unimolecular decomposition of isolated Sb(SiH3)⁻ to SiH3⁻ and atomic Sb by ωB97M-V//ωB97X-D3(BJ) (remark: not checked against measurements) -> dissociation energy D_0 2.46 eV
the aqueous cleavage of the Si-O bond of Si(OH)2F-OSiH3 (a cluster model of SiO2) by water (helped by H2SO4), 3 further explicit waters, etchant at 1 mol/L, its parts already together, associative path by PBE0-D3(BJ)/SMD//B3LYP-D4 (remark: this method missed its lab check) -> maximum Gibbs energy rise from the reactants or any minimum to a later transition state at 25 °C 66.5 kJ/mol, log10 of the Eyring rate constant per bond (s⁻¹) at 25 °C and 1 M preassociated etchant 1.1
aqueous acid–base equilibrium [MoO2Cl2(H2O)2] ⇌ H⁺ + [MoO2Cl2(OH)(H2O)]⁻ by ωB97M-V/SMD//B3LYP-D4 with 12 explicit outer waters (remark: this method missed its lab check; the method's mean absolute error on like measurements is 1.6 log units) -> pKa (25 °C) 1.7, standard molar Gibbs energy of reaction at 25 °C 9.5 kJ/mol
gaseous TaCl5(NHMe2), name: pentachloro(dimethylamine)tantalum by ωB97M-V//ωB97X-D3(BJ) (remark: not checked against measurements) -> adiabatic ionization energy (cation is a weakly bound complex of fragments) 9.02 eV, E(neutral) − E(anion) with both at the neutral equilibrium geometry 2.11 eV, AEA 2.44 eV, vertical detachment energy of the anion 2.71 eV